Computed values

compound  symmetry  case  experiment  theory  computed band gap [eV]
Sc2In2YN5  R-3m  -  -  DFT-HSE06  1.73
B4 magnesium oxide  -  -  MgO (phase not stated): band gap = 7.8 eV (bulk value, approximate)  BLYP  3.35
ScAl₄P₅  I-4  -  -  TASK  2.66
Zn₃In  I4/mmm  lattice parameters set to Pd₃In values  -  HSEsol+SOC  0.00